First-principles data

crystal, space group, system, method, remark, result
O interstitial in a stack of amorphous Al2O3 between two TaN(001) electrodes, -, "1.9 Å from the electrode's outer plane at interface 1, 8.0×10¹³ per cm²", DFT-r2SCAN, one site in one model; another form of the defect shifts it differently; only its sign was checked against measurements, electron barrier shift (positive for an increase in effective work function) 0.57 eV
gas-phase dissociation SiH3(iBu)⁺ → SiH2(iBu)⁺ + H, -, -, ωB97M-V//ωB97X-D3(BJ), not checked against measurements, energy of dissociation at 0 K 1.07 eV
Mo(OH)Cl4(a) → MoCl4(a) + OH(a) on the molybdenum (111) surface, -, -, harmonic transition-state theory on RPBE//rev-vdW-DF2, "the path may rise further; only an estimate, as no saddle converged; further bonds break past the saddle", "log10 of the forward rate constant in s⁻¹ at 200 °C 12.1; log10 of the forward rate constant in s⁻¹ at 300 °C 12.1; log10 of the forward rate constant in s⁻¹ at 400 °C 12.1; log10 of the reverse rate constant in s⁻¹ at 300 °C, per site at unit coverages 10.7"
α-Al2O3, R-3c, "vacancy of Al, charge +1, spin 1, about C1 symmetry", r2SCAN on HSE06 geometries, the state is in doubt, net spin magnetization summed over all Al sites -0.03 electrons; net spin magnetization summed over all O sites 2.03 electrons
Rh(111) with an adatom, -, "reaction Rh* + 2 HCl(g) + 3 CO(g) → RhCl2(CO)3(g) + H2(g) at the added Rh atom (originally bonded to 3 Rh), 1.55 nm² cell", r2SCAN+rVV10, not checked against measurements; r2SCAN+rVV10's magnetism here may be an artefact, overall energy of reaction per atom etched -2.78 eV
pair of neutral N and Sb atoms in vacuum, -, "lowest electronic state found, head-on collision, by centre-of-mass energy", scalar-relativistic LDA, not checked against measurements, r_min at 1000 eV 0.4513 Å; r_min at 3000 eV 0.2885 Å
reaction As(CF3)(g) + e⁻ → As⁺(g) + CF3⁻(g) + e⁻, -, -, r2SCAN-D4//ωB97X-D3(BJ), not checked against measurements; an atom's spin-orbit lowering may be too small, thermochemical reaction threshold ΔE(0 K) 10.75 eV
Si(100)-2×1 saturated with one OH and one H per dimer (OH groups aligned on one side of the row), -, "band of the O-H stretch of hydrogen-bonded OH bonded to Si (one mode per cell) at the reacting site after the step O-H* + Hf(NEtMe)4 → O-Hf(NEtMe)3* + HNEtMe, 1.2 nm² cell", DFT-PBEsol, not checked against measurements; the product may have lower forms, per-cell infrared absorption intensity for light polarized normal to the surface 500 km/mol
reaction Ti(NH3)Cp2* → TiCp2* + NH3* on N/Ti-terminated TiN(100), -, -, rev-vdW-DF2, "the barrier may be far too high, as the path may not begin at the reactant's lowest pose", "TS Ti···N distance (bond cleavage) 2.99 Å; abs(ν_imag) at the TS, rigid slab 89 cm⁻¹; net atomic Bader charges summed over the adsorbate in the transition state -0.06 e; zero-point vibrational energy correction to the forward reaction barrier -0.01 eV"
amorphous oxide with a metal composition of In:Ga:Zn = 2:1:3, -, "Zn atom (neighbours O at 1.89, 1.96 and 1.99 Å; nearest metal In at 2.78 Å; 1.56 Å from the defect) at an O vacancy (charge +1; the missing O was bonded to 1 In and 2 Zn; nearest metals Zn at 1.6 Å, In at 2.0 Å, Zn at 2.5 Å, Zn at 3.3 Å and Zn at 3.4 Å)", LAK on r2SCAN geometries, not checked against measurements; a learned potential made the glass; the structure isn't a minimum in HSE06; it may ionize in a larger cell; the isotropic part lacks core polarization; this form is never the stable one in HSE06, isotropic ⁶⁷Zn hyperfine coupling constant 60.5 MHz; zinc-67 principal hyperfine parameter A of smallest magnitude 51.2 MHz; intermediate-magnitude principal component of the zinc-67 hyperfine interaction 56.2 MHz; principal value of A(⁶⁷Zn) with the largest magnitude 74.1 MHz
nitrided GeO2 on Ge(001), -, mean line of the regular Ge atoms inside the amorphous GeO2 in a stack, r2SCAN ΔSCF on HSE06 geometries, one small model of the interface; includes this model's interface dipole, "difference of the Ge 2p binding energy from that of gaseous GeH4 (the solid's counted from the valence band maximum of Ge, and the gas's from the vacuum level) -5.13 eV"
aqueous-phase reaction of F⁻ with Si(SiH3)(OH)2-SiH3 (Si cluster model) that breaks the Si-Si bond, -, "3 further explicit waters, etchant at 1 mol/L, associative path", ωB97M-V/SMD//B3LYP-D4, this method missed its lab check, ΔG(separated reactants → product complex) at 25 °C -89.3 kJ mol⁻¹
thermal atomic layer deposition of ruthenium on Ru(0001) from ruthenium acetylacetonate (Ru(acac)3) and HCOOH, -, "doses: 10 Pa for 2 s then 100 Pa for 10 s, with 5 s purges, acac: acetylacetonate", a mean-field microkinetic model on optB88-vdW//rev-vdW-DF2 (worse than guessing on published processes), "this model missed its lab check; the model has no sink for the precursor's carbon, so any that stays limits growth; no sign that the precursor is stable", upper temperature limit of the ALD window (scanned from 50 to 400 °C) 400 °C
isolated Cu adatom on W(110) with 25% Mn in the top layer, -, -, DFT-PBEsol, the added element's arrangement is assumed, "adatom–Mn bond length (shortest) at the most stable site 2.37 Å; adatom z coordinate at its ground-state site, with the clean surface's topmost atom at z = 0 1.70 Å; Bader charge at the preferred adsorption site -0.24 e; absolute Hirshfeld spin moment of the adatom at its most stable site 0.04 Bohr magnetons"
gaseous IrO2(OH)2⁻, -, "singlet, anion of: dihydroxodioxoiridium", ωB97X-D3(BJ), -, shortest Ir–O bond length (central atom to ligand) 1.700 Å; longest Ir–O distance from the central atom to a ligand 2.008 Å; θ_min(O–Ir–O) 90 deg; ∠(O–Ir–O)_max 180 deg
zinc blende Ge0.5Si0.5, F-43m, "substitutional W impurity at the Ge site, ordered model, neutral, 2 unpaired electrons", HSE06 (partly with r2SCAN force constants) + T-matrix and Boltzmann transport, "the same calculation in r2SCAN missed its lab check; leaves out scattering by the defect's spin or reorientation; from a small supercell, whose images affect the defect strongly; the real, disordered material conducts heat much less well", concentration of defects at which the phonon thermal conductivity at 300 K falls by 10% 1.4e+18 cm⁻³; concentration of defects at which the phonon thermal conductivity at 300 K falls by 50% 3e+19 cm⁻³
ZnS, F-43m, "coherent twin boundary on (111), a rotation twin, with 10×10²⁰ free electrons per cm³", DFT-r2SCAN, not checked against measurements, fault energy per unit area 10.7 mJ/m²
gaseous Rh(SiH3)(CO)3⁺, -, "doublet, cation of: tricarbonyl(silyl)rhodium", ωB97X-D3(BJ), -, distance between Rh and Si 2.364 Å; shortest Rh–C bond length (central atom to ligand) 1.990 Å; longest Rh–C distance from the central atom to a ligand 2.031 Å; θ_min(C–Rh–C) 96 deg; ∠(C–Rh–C)_max 165 deg; narrowest C–Rh–Si angle 85 deg
O vacancy in a stack of orthorhombic Hf0.5Zr0.5O2 between W(001) electrodes with 6.0 more O per nm², -, "3.9 Å from the electrode's outer plane at interface 2, in the orthorhombic Hf0.5Zr0.5O2, at a site bonded to 2 Hf + 1 Zr, 7.5×10¹³ per cm²", DFT-r2SCAN, one site in one model, change in the electrode's Bader electron count caused by the defect 0.84; min. Zr-Hf dist. across vacancy 3.92 Å
gaseous SiPh(OMe)3, -, name: trimethoxy(phenyl)silane, ωB97M-V//ωB97X-D3(BJ), -, E(cation//cation) − E(cation//neutral) -0.36 eV
amorphous InGaZnO4 with a low mass density of 4.75 g cm⁻³, -, "Zn atom (bonded to 4 O; 3.39 Å from the defect) at interstitial H (charge +1; as a hydroxyl; nearest metals Zn at 2.4 Å, Zn at 2.4 Å, Ga at 2.7 Å, In at 2.9 Å and Zn at 3.4 Å)", LAK on r2SCAN geometries, "such values missed their lab check; a learned potential made the glass; the sign means little, as η is near 1", QCC C_Q for Zn-67 34.1 MHz
hafnium substituting for gallium together with added hydrogen near the amorphous Al2O3/amorphous InGaZnO4 interface, -, 3.8 Å into the amorphous InGaZnO4 from interface 1, DFT-HSE06, one site in one model; includes a wider rearrangement of the stack; not checked against measurements, "reaction energy for defect passivation using H2 molecules as source or sink of atoms, Fermi level at the middle of the amorphous InGaZnO4 band gap (exothermic negative) -2.01 eV"
InAs, F-43m, "P on As's site at the coherent twin boundary on (111), a rotation twin, charge 0", DFT-r2SCAN, -, "Bader charge of P at the site nearest the fault plane -0.96 e; nearest-neighbour distance of P at the site closest to the fault plane 2.581 Å; net atomic charge of P from Bader analysis, far from the fault -0.96 e; shortest interatomic distance to P at a site far from the fault 2.581 Å; relaxation volume far from the fault -5.9 Å^3"
a-SiOCN containing 11 at.% H (Si40O40N18C10H14 cell), -, "reaction Si-O + HF → Si-F + H-O of one molecule with one Si-O bond, at one 1.63 Å bond picked for a low transition state, with the attacked Si bonded to 4 O, and the leaving O to 2 Si at an angle of 144° to the bond", r2SCAN on r2SCAN+rVV10 geometries, the same calculation in r2SCAN+rVV10 missed its lab check on reaction energies; the glass is a bond-switching model, "ΔE_rxn (vs. free molecule + empty glass, negative = favourable) -1.18 eV"
Q³ α-cristobalite SiO2(101) surface (4.9 SiOH nm⁻²), -, "gain peak (mostly the C-C stretch of CH bonded to two C and Hf) in the infrared difference spectrum (after less before, reacting groups only, field normal to the surface, 20 cm-1 line width) of the step O-H* + Hf(MeCp)2Me(OMe) → O-Hf(MeCp)2(OMe)* + CH4, 1.6 nm² cell", r2SCAN+rVV10, such values missed their lab check in r2SCAN+rVV10; the product may have lower forms, harmonic frequency 1379 cm⁻¹
single Rh adatom on monolayer h-BN, -, unreacted with the surface, DFT-PBEsol, the same calculation in r2SCAN+rVV10 missed its lab check, adsorption energy relative to the isolated gas-phase atom (positive = exothermic) 1.70 eV
pristine (001) facet of C54-type TiSi2, -, "C atom (bonded to 3 H and Si; one of 2 alike) of intact adsorbed SiMe2(NMe2)2, coverage 0.64 per nm²", r2SCAN ΔSCF on r2SCAN+rVV10 geometries, "not checked against measurements; the thin slab distorts; the surface is metastable, as it has a lower form", "initial-state part of the C 1s shift (relative to C bonded to 3 H and Si in gaseous SiMe2(NMe2)2, after adding the adsorbate-free surface's work function) 1.08 eV"
OH-terminated anatase TiO2(001) (4.7 terminal OH nm⁻²), -, "C atom (in C6H19N2Si, which has no bond to the surface; bonded to 3 H and Si; C-Si 1.85 Å) of reacted SiMe2(NMe2)2 (turned into C6H19N2Si (with H from the slab, with no bond to the surface)), coverage 0.78 per nm²", HSE06 ΔSCF on r2SCAN+rVV10 geometries, "its lab check passed, but had no case like this; the real surface's full reconstruction is left out; other products may be lower", "C 1s binding energy (referenced to the vacuum level of the adsorbate-free surface, calibrated to one measured line) 290.52 eV"
surface reaction SiN(C(CH3)(NCH3))(CH3)(ads) → Me-amd(ads) + Si(ads) on Ir(111), -, "Me-amd: N,N'-dimethylacetamidinate", r2SCAN+rVV10//rev-vdW-DF2, not checked against measurements, "energy change of the surface reaction, each species adsorbed on its own -0.30 eV"
gas-phase reaction SiI(CH3)3 → Si(CH2)(CH3)2 + HI, -, -, ωB97M-V, -, magnitude of the imaginary frequency at the transition state 482 cm⁻¹; TS C···H distance (bond cleavage) 1.704 Å; TS Si···I distance (bond cleavage) 3.711 Å; iodine-hydrogen distance in the activated complex (bond being formed) 1.785 Å
"amorphous Si3N4 (NH2: 4.3 nm⁻², NH: 4.3 nm⁻²)", -, "surface N atom (bonded to 3 Si; 3.7 Å below the adsorbate-free surface's top heavy atom) beside reacted CF3COOH (split into C2F3O2 (on Si) and H (on N)), coverage 0.86 per nm²", r2SCAN+rVV10, "one small patch, and a learned potential made the glass; the surface is metastable, as it has a lower form; other products may be lower", d_min(N–Si) 1.74 Å; maximum N–Si bond length 1.81 Å
polar o-phase (Pca21) ZrO2 (111) film with 10 layers of metal ions and vacuum on both sides, -, "polar axis c, with 1 × (F⁻ added on the positive face and O replaced by F on the negative face) per 46 Å² cell", r2SCAN+rVV10, not checked against measurements, ⟨d_bond⟩ in cation layer 7 from the P+ face 2.148 Å; ⟨d_bond⟩ in cation layer 8 from the P+ face 2.147 Å; ⟨d_bond⟩ in cation layer 9 from the P+ face 2.146 Å; ⟨d_bond⟩ in cation layer 10 from the P+ face 2.120 Å